Calculated properties

Re2H (P-3m1)
functional: PBE
density: 19.61 g/cm^3
energy relative to competing phases: 20 meV per atom
cohesive energy (E_coh): 5.96 eV per atom
N(E_F): 0.40 per eV per atom

NaTbHf₂O₆ (Imm2)
functional: HSE06
remark: 4f levels left out
calculated minimum direct band gap: 5.94 eV

beta-FeSe (P4/nmm)
functional: r2SCAN linear response, Monte Carlo
Néel temperature from linear-response theory: 244 K

C14 ZrMn₂
functional: PBE
average volume per atom: 14 A^3/atom

Co₆NiRh (P6̄m2)
functional: r2SCAN
site magnetic moment (max.): 1.98 μ_B
magnetization: 1.61 T
unsigned degree of spin polarisation at E_F: 68 %
energy of the lowest non-ferromagnetic order relative to the ferromagnetic state: 134 meV per magnetic atom

BaFeNiAs2 (I-4m2)
functional: PBE
site magnetic moment (max.): 2.10 μ_B
magnetization: 0.00 T
unsigned degree of spin polarisation at E_F: 0.0 %
energy of the lowest non-ferromagnetic order relative to the ferromagnetic state: -126 meV per magnetic atom

LaMn2AsF4 (R3m)
functional: r2SCAN+U
density: 4.11 g/cm^3
energy relative to competing phases: 306 meV per atom
N(E_F): 0.14 per eV per atom

GdMgAu₂ (Fm3̄m)
functional: r2SCAN
density: 11.39 g/cm^3
energy relative to competing phases: 17 meV per atom
cohesive energy (E_coh): 3.91 eV per atom
N(E_F): 0.50 per eV per atom

β-MoSi2 (P6222)
functional: HSE06
calculated band gap: 0.5 eV

Nd₃Re₂B₁₀ (P2/m)
functional: PBE
G: 149 GPa
Young modulus: 355 GPa

tetragonal LaBiOS₂
functional: PBE
average volume per atom: 23 A^3/atom

Rb2Te3 (Pnma)
functional: HSE06
calculated band gap: 1.4 eV